According to ωB97X-D3(BJ), the gas-phase Ta(CH₃)₃Cl₂···Ga(CH₃)₃ adduct formed prior to ligand exchange to Ta(CH₃)₄Cl and Ga(CH₃)₂Cl (singlet) has a d(Ta–Cl) for the bond broken by the reaction of 2.58 Å, a Mayer bond order of the Ta–Cl bond broken in the reaction of 0.61, a d(Ga–C) for the bond broken by the reaction of 2.02 Å, a Mayer bond order of the Ga–C bond broken in the reaction of 0.81, a Ta–C distance (bond formed in the reaction) of 2.74 Å and a Mayer bond order of the Ta–C bond formed in the reaction of 0.29.